First-principles data

We ran HSE on monoclinic Rb3Sc2InS6 (space group C2/m) and found that its computed band gap E_g is 2.81 eV.
We ran r²SCAN on cubic Fe2Rh6B (space group Fm-3m) and found that its spontaneous magnetization is 0.90 T and its electron spin polarisation at ε_F is 32 %.